Calculated properties

[r²SCAN] Ca₅In₂Sb [I4/mcm, no. 140], 121Sb Mössbauer spectrum: isomer shift against InSb (Sb) = 0.99 mm/s, quadrupole coupling (Sb) = 1.33 mm/s, field gradient Vzz (Sb) = -3.04 ×10²¹ V/m², field gradient's asymmetry (Sb) = 0.00
[r²SCAN+rVV10] Tl₃CeSb₂S₆ [C2/m, no. 12], 121Sb Mössbauer spectrum: isomer shift against InSb (Sb) = -8.52 mm/s, quadrupole coupling (Sb) = 0.49 mm/s, field gradient Vzz (Sb) = -1.13 ×10²¹ V/m², field gradient's asymmetry (Sb) = 0.38